DFT results

Compound	Space group	Theory	Remark	Energy of mixing from Pt5Ge and Pt5Sn in the C2/m structure [meV/atom]
triclinic SnPt10Ge	P-1, triclinic	LDA	doubtful: it includes the strain energy of another functional's geometry	13.24